| formula | symmetry | functional | result |
|---|---|---|---|
| beta-thorium(IV) silicate | - | r2SCAN meta-GGA | mean Bader charge on thorium atoms 2.91 e; mean Bader charge on silicon atoms 3.31 e; mean Bader charge on oxygen atoms -1.56 e |
| cesium nickel cobalt fluoride (Cs2Ni3CoF12) | C2/m | HSE06 hybrid DFT | calculated single-spin-channel band gap 5.68 eV |
| GeAsTe3 | P-31m | r²SCAN+rVV10 | ΔHf -0.02 eV per atom |
| intermetallic SrMg6Ga2 | P4/mmm | r2SCAN meta-GGA | Ga–Ga nearest-neighbor distance 2.52 Å; minimum magnesium–gallium bond distance d_min 2.79 Å; Mg–Mg nearest-neighbor distance 3.19 Å; minimum strontium–gallium bond distance d_min 3.46 Å |
| strontium bismuth selenide (SrBi2Se4) | Cmcm | r²SCAN shifted to the HSE06 gap with spin–orbit coupling | refractive index na at 589 nm 4.51; refractive index along the b axis at 589 nm 4.36; refractive index for 589 nm light polarised parallel to the c-axis 4.28 |
| strontium gallium titanium oxide (Sr3Ga10TiO20) | C2/m | r²SCAN shifted to the HSE06 gap | n (λ = 589 nm, E at 7° to a) 1.82; refractive index along the b axis at 589 nm 1.84; principal refractive index at 589 nm (axis nearly normal to the ab plane) 1.88 |
| lithium thallium technetium bromide (LiTlTcBr6) | P-31c | r²SCAN+rVV10 | calculated Eg^dir 1.38 eV; bandgap calculated with spin–orbit coupling (SOC) 1.32 eV |
| Sb11S18 | P1 | r²SCAN+rVV10 | Sb 5s partial density of states at the Fermi level per eV per Sb atom 0.10; Sb 5p partial density of states at the Fermi level per eV per Sb atom 0.049; S 3p partial density of states at the Fermi level per eV per S atom 0.21 |
| nickel gallium germanide (Ni15GaGe4) | P4/mmm | r2SCAN meta-GGA | plasma energy ħω_p 1.82 eV; Fermi velocity vF (rms) 1.62 ×10⁵ m/s; interconnect figure of merit ρλ 30.1 ×10⁻¹⁶ Ω m²; ħω_p,min 1.56 eV; highest plasma frequency ωp in any direction 1.93 eV; resistivity–mean free path product along the best axis 25.5 ×10⁻¹⁶ Ω m² |
| Bi2CuO3(SO4) | C2/c | r2SCAN meta-GGA | minimum sulfur–oxygen bond distance d_min 1.48 Å; minimum copper–oxygen bond distance d_min 1.95 Å; minimum bismuth–oxygen bond distance d_min 2.24 Å |
| Ag7RhF12 | R-3 | HSE06 hybrid DFT | largest sphere-integrated Ag moment magnitude 0.20 μB; largest sphere-integrated F moment magnitude 0.10 μB |
| dysprosium copper tin sulfide (Dy3CuSnS7) | P63 | r2SCAN meta-GGA | number of 5d electrons per dysprosium atom in filled states 1.8; number of 3d electrons per copper atom in filled states 9.7; band center ε_3d − E_VBM of occupied Cu states -1.73 eV; number of 5s electrons per tin atom in filled states 1.2; band center ε_5s − E_VBM of occupied Sn states -8.72 eV; number of 5p electrons per tin atom in filled states 1.9 |